VSc2AsO8 (Amm2), +1.5% biaxial strain in the (001) plane / r2SCAN meta-GGA / median optical transition energy E_med: 7.616 eV / elastic strain energy: 3.207 meV atom⁻¹ / mean in-plane stress σ_∥ (positive = tensile): 2.817 GPa
LiNbCoAl (F-43m), -0.8% uniaxial strain along [110] / HSE06+BSE / median optical transition energy E_med: 2.601 eV
Zn3CdO4 (P-4m2), -2.25% biaxial strain in the (001) plane, other dimensions held / r2SCAN meta-GGA / median optical transition energy E_med: 5.613 eV / elastic strain energy: 12.24 meV atom⁻¹ / mean in-plane stress σ_∥ (positive = tensile): -6.935 GPa
NaHS (P4/nmm) / DFT-LDA / median optical transition energy E_med: 6.776 eV